ordered CaC2N2Se0.5S1.5 (P1); r2SCAN (remark: doubtful: the cell and its end members may not have kept one structure); energy of mixing from CaC2N2S2 and CaC2N2Se2 in the C2/c structure: 1.879 meV/atom